Calculated properties

formula  space group  theory  calculated lowest direct energy gap at the G0W0 level including spin–orbit interaction [eV]  calculated G₀W₀+SOC gap difference Eg(direct) − Eg(fundamental) [eV]
MgBeSe2  #115  G₀W₀@r2SCAN (with r2SCAN's spin-orbit coupling added)  4.45  0.00
Cs2SnF6  P-3m1  G₀W₀@r2SCAN (with r2SCAN's spin-orbit coupling added)  10.36  0.00
HgTiO3  #148  G₀W₀@r2SCAN (with r2SCAN's spin-orbit coupling added)  2.92  0.02
Zn2P2Se6  R-3  G₀W₀@r2SCAN (with r2SCAN's spin-orbit coupling added)  2.63  0.18
RbSb2O4(PO4)  #15  G₀W₀@r2SCAN (with r2SCAN's spin-orbit coupling added)  5.42  0.12
ZnB2Se4  #7  G₀W₀@r2SCAN (with r2SCAN's spin-orbit coupling added)  3.37  0.00
Ba3Au2Al2O5  I213  G₀W₀@r2SCAN (with r2SCAN's spin-orbit coupling added)  3.37  0.11
Al4Si2C5  #166  G₀W₀@r2SCAN  2.78  0.69